* β-CaB2H8 (P4_2/m): HSE06 calculated band-gap energy 6.58 eV
* orthorhombic In2K3Sb3 (Cmcm): r2SCAN+rVV10 calculated band-gap energy 0.25 eV
* Na2CeCu2S4 (C2/m): r²SCAN calculated band-gap energy 0.37 eV
* Hf4Co3Ni (R-3m): r²SCAN calculated band-gap energy 0.00 eV
* CdZnTe2 (Cm): HSE06 calculated band-gap energy 1.83 eV
* Mg6PtBi2 (P-62m): r²SCAN calculated band-gap energy 0.00 eV
* monoclinic Mo2SmO7F (P2/c): HSE06 (remark: 4f levels left out) calculated band-gap energy 4.64 eV
* monoclinic CrNi2Se3 (P2_1/m): HSE06 calculated band-gap energy 0.00 eV
* cubic PbCdLi2 (F-43m): HSE06 calculated band-gap energy 0.00 eV
* tetragonal In2BaSb (P4mm): r2SCAN+rVV10 calculated band-gap energy 0.00 eV
* orthorhombic Fe2SiS4 (Pnma): HSE06 calculated band-gap energy 2.26 eV [experimental value: band gap 1.54 eV (direct)]
* SrPbBr4 (P2/m): HSE06 calculated band-gap energy 4.05 eV
* CdCr2PaO8 (I-4m2): HSE06 calculated band-gap energy 1.90 eV
* triclinic NH4Mg(HSO4)(SO4)·2H2O (P-1): HSE06 calculated band-gap energy 7.46 eV
* orthorhombic MnSeI (Pmmn): HSE06 calculated band-gap energy 0.00 eV
* monoclinic AgY2Ge (P2_1/m): r²SCAN calculated band-gap energy 0.00 eV
* rhombohedral FeF3 (R-3): HSE06 calculated band-gap energy 5.17 eV
* orthorhombic TbNiSO7H3 (P2_12_12_1): r2SCAN+U (remark: 4f levels left out) calculated band-gap energy 4.10 eV
* zinc-blende AlP: HSE06 calculated band-gap energy 2.29 eV [experimental value: band gap 2.43 eV (zincblende, 300 K, indirect)]
* hexagonal MnAgS2 (P6_3/mmc): HSE06 calculated band-gap energy 0.00 eV
* triclinic FeZnP2O7 (P-1): HSE06 calculated band-gap energy 3.91 eV
* CH6CdCl3N3 (Pnma): r2SCAN+rVV10 calculated band-gap energy 4.68 eV
* hexagonal GaFe3Ge2 (P6/mmm): r²SCAN calculated band-gap energy 0.00 eV
* rhombohedral SrGeB2O6 (R-3): GW (G₀W₀@r2SCAN) calculated band-gap energy 7.77 eV
* cubic InNiCoHf (F-43m): HSE06 calculated band-gap energy 0.00 eV
* monoclinic In2Na2Te3S (C2): HSE06 calculated band-gap energy 2.24 eV
* Tl2PbHgCl4 (C2/m): HSE06 calculated band-gap energy 2.24 eV
* Tl3Co2PaO6 (C2/m): HSE06 calculated band-gap energy 1.08 eV
* tetragonal PaBaRbO4 (I4mm): r²SCAN calculated band-gap energy 3.65 eV
* trigonal MnPbSrBr6 (P-31c): HSE06 calculated band-gap energy 4.06 eV
* monoclinic GeN2H6F4 (P2_1/c): HSE06 calculated band-gap energy 8.05 eV
* tetragonal WTaMnO6 (P4_2nm): HSE06 calculated band-gap energy 1.72 eV